Q: What does Hartree-Fock give for TaNbAsP (space group Pc) (+0.5% biaxial strain parallel to (010))?
A: The energy relative to the unstrained structure is 1.120 meV per atom and the half-trace of the in-plane stress tensor (compression negative) is 2.097 GPa.

Q: What does SCAN+rVV10 give for CsKBrI (space group R3m) (+2% uniaxial strain along [0001])?
A: The energy relative to the unstrained structure is 0.573 meV per atom and the uniaxial stress (tension positive) is 0.217 GPa.

Q: What does GGA-PBEsol give for Ba2LuPO6 (space group Fm-3m) (under biaxial strain of +1.6% in the (001) plane, other dimensions fixed)?
A: The energy relative to the unstrained structure is 7.556 meV per atom and the half-trace of the in-plane stress tensor (compression negative) is 5.835 GPa.

Q: What does GGA-PBEsol give for MgTlBiCl6 (space group P312) (+1.2% biaxial strain parallel to (11-20))?
A: The energy relative to the unstrained structure is 0.557 meV per atom and the half-trace of the in-plane stress tensor (compression negative) is 0.246 GPa.

Q: What does r²SCAN+D3(BJ) give for epsilon-InSe (space group P-6m2) (under biaxial strain of +2.4% in the (0001) plane, other dimensions fixed)?
A: The energy relative to the unstrained structure is 9.299 meV per atom and the half-trace of the in-plane stress tensor (compression negative) is 2.041 GPa.

Task: estimate the MACE-MPA-0+D3(BJ) (machine-learned potential) result for C2BiO3 (space group C2/m) (-1.6% biaxial strain parallel to (100)).
Answer: energy relative to the unstrained structure 3.173 meV per atom and half-trace of the in-plane stress tensor (compression negative) -2.284 GPa

Task: estimate the DFT-LDA result for LiLa2AuO2Se2 (space group P-4m2) (+2.4% biaxial strain in the (001) plane).
Answer: energy relative to the unstrained structure 8.474 meV per atom and half-trace of the in-plane stress tensor (compression negative) 3.084 GPa

Task: estimate the DFT-LDA result for HgCdC4N4S4 (space group I-4) (+3% uniaxial strain along [100], other dimensions held).
Answer: energy relative to the unstrained structure 1.566 meV per atom and uniaxial stress (tension positive) 0.866 GPa